First-principles data

ωB97M-V/SMD//B3LYP-D4 run on second intermediate in the aqueous cleavage of the Zr-O bond of Zr(OH)3-OSi(OH)3 (a cluster model of a silicate of Zr) by HF with H3O⁺, 3 further explicit waters, etchant at 1 mol/L, its parts already together, a path on which the metal first binds the new group; at this point: with the bond whole and a new group other than water on the metal finished: Zr–O(leaving group) Wiberg bond index = 0.30, IAO net charge q(Zr) of the central atom = 1.79 e, IAO charge q(O) of the leaving atom = -0.86 e, Wiberg bond index (WBI) for the new Zr-F bond = 0.70